Computed values

* La2Cu4AsP3 (P-4m2, no. 115): DFT-r2SCAN mean Bader basin volume (La) 20.5 Å³, mean Bader basin volume (Cu) 12.8 Å³, mean Bader basin volume (As) 19.2 Å³, mean Bader basin volume (P) 20.1 Å³